Calculated properties

We ran HSE06 on substitutional tantalum (Ta_Hf) near the interface in an amorphous HfO₂-on-SiO₂ stack, both layers amorphous (0.1 Å deep in the a-HfO₂ layer measured from interface 2, bonded to 7 O) (remark: one site in one model; a metastable level; the glass itself may hold the carrier; includes a wider rearrangement of the stack; not converged with the cell's size; this method missed its lab check) and found that its (-1/-2) charge transition level above the VBM of amorphous HfO₂ is 4.87 eV, its thermodynamic transition level (-1/-2), energy below the conduction band minimum of amorphous HfO₂ is 0.68 eV, its (-1/-2) charge transition level above the VBM of amorphous SiO₂ is 5.34 eV, its thermodynamic transition level (-1/-2), energy below the conduction band minimum of amorphous SiO₂ is 2.13 eV, its (-2/-3) charge transition level above the VBM of amorphous HfO₂ is 4.62 eV and its thermodynamic transition level (-2/-3), energy below the conduction band minimum of amorphous HfO₂ is 0.93 eV.
When substitutional hafnium (Hf_Al) near the interface in an amorphous HfO₂-on-Al₂O₃ stack, both layers amorphous (1.1 Å deep in the a-Al₂O₃ layer measured from interface 1, bonded to 5 O) is calculated with r2SCAN (remark: one site in one model; the glass itself may hold the carrier; not converged with the cell's size; the same calculation in HSE06 missed its lab check), the (+1/-1) charge transition level above the VBM of amorphous HfO₂ is 4.09 eV.